DFT results

Bi₂S₃ (bismuth sulphide), sheet, with the lattice vectors of Bi₂Se₃ | revPBE+D3 | IP 6.37 eV
V₂O₅ (divanadium pentoxide), sheet, strained -0.75% along both in-plane axes | revPBE | IP 8.53 eV
BiSbSe₃, sheet, strained +1% along both in-plane axes | DFT-PBE | IP 5.75 eV
MoW₃Se₆Te₂, sheet | HSE06@PBE (remark: doubtful) | IP 4.91 eV
GeSe (germanium(II) selenide), sheet, strained +0.75% along both in-plane axes | r2SCAN+rVV10 | IP 4.77 eV
Hf₃SnS₈, sheet | HSEsol | IP 7.10 eV
PbSnCl4, sheet | DFT-r2SCAN | IP 7.04 eV
BiSbTe3, sheet | DFT (LDA) | IP 5.13 eV